DFT results

intermetallic Mg₃AuZn (space group No. 74) by r2SCAN → Re(ε) at 633 nm -14, ε″(633 nm) 20
intermetallic Ca₂PtGa₁₀ (space group No. 139) by r2SCAN → Re(ε) at 633 nm 5.4, ε″(633 nm) 26
Ca₂Ni₃CuGe₄ (calcium nickel copper germanide) (space group No. 115) by r2SCAN → Re(ε) at 633 nm -7.8, ε″(633 nm) 11
intermetallic MgAu₆Zn₅ (space group No. 71) by r2SCAN → Re(ε) at 633 nm -14, ε″(633 nm) 16
Ca₃Au₄Si₂ (calcium gold silicide) (space group No. 12) by r2SCAN → Re(ε) at 633 nm -6.3, ε″(633 nm) 14
intermetallic BaScZn₂ (space group No. 123) by r2SCAN → Re(ε) at 633 nm -2.6, ε″(633 nm) 17
intermetallic Mg₃Ni₂Rh (space group No. 164) by r2SCAN → Re(ε) at 633 nm -11, ε″(633 nm) 14
MgAuGe (magnesium gold germanide) (space group No. 216) by r2SCAN → Re(ε) at 633 nm -6.4, ε″(633 nm) 5.5
Ti₂CS MAX phase by r2SCAN → Re(ε) at 633 nm 0.30, ε″(633 nm) 14
intermetallic YNi₅Ga₇ (space group No. 44) by r2SCAN → Re(ε) at 633 nm 0.96, ε″(633 nm) 15
Y₂MgIr₅B₂ (yttrium magnesium iridium boride) (space group No. 127) by r2SCAN → Re(ε) at 633 nm 6.6, ε″(633 nm) 22
Ba₃CrN₃ (barium chromium nitride) (space group No. 176) by r2SCAN → Re(ε) at 633 nm 6.8, ε″(633 nm) 3.2
intermetallic Mg₄AuIn (space group No. 47) by r2SCAN → Re(ε) at 633 nm -5.5, ε″(633 nm) 26
Ta₄GeSiC₂ (space group No. 187) by r2SCAN → Re(ε) at 633 nm 4.4, ε″(633 nm) 25
Zn2In (space group P63/mmc) by r2SCAN → Re(ε) at 633 nm -41, ε″(633 nm) 21
Cu₄GaGe (copper gallium germanide) (space group No. 74) by r2SCAN → Re(ε) at 633 nm -12, ε″(633 nm) 16
intermetallic Mg₈Ni (space group No. 139) by r2SCAN → Re(ε) at 633 nm -30, ε″(633 nm) 24
Al₂AuIr₂MnTi₂ (space group No. 115) by r2SCAN → Re(ε) at 633 nm 16, ε″(633 nm) 20
SnTaO₃ (tin tantalum oxide) (space group No. 5) by r2SCAN → Re(ε) at 633 nm 7.9, ε″(633 nm) 5.2
LaIrSb (space group I41md) by r2SCAN+rVV10 → Re(ε) at 633 nm 2.3, ε″(633 nm) 19
intermetallic CrRh₄ (space group No. 139) by r2SCAN → Re(ε) at 633 nm -28, ε″(633 nm) 34
intermetallic ScNi₂Cu (space group No. 139) by r2SCAN → Re(ε) at 633 nm -4.5, ε″(633 nm) 23
intermetallic Y₂CuAg (space group No. 123) by r2SCAN → Re(ε) at 633 nm -3.5, ε″(633 nm) 6.6
WCoP (space group P-62m) by r2SCAN → Re(ε) at 633 nm 5.5, ε″(633 nm) 21